Simulation summary

Formula  Space group  Case  Functional  Remark  Result
gallium bismuthide (001)  P4/nmm, tetragonal  14.1 Å slab  DFT-LDA  doubtful  DOS within ~0.2 eV of E_F 0.302 states/eV per atom
Hf3Zr2S9Se  Cm, monoclinic  2D sheet, 1L  DFT-LDA  -  E_vac − E_CBM 5.37 eV
TaW2Ge2Si4 (010)  Cm, monoclinic  9.2 Å slab  DFT (r2SCAN)  -  DOS within ~0.2 eV of E_F 0.603 states/eV per atom
K2PdO2 (010)  Immm, orthorhombic  10.5 Å slab  DFT-LDA  -  ionisation energy 2.36 eV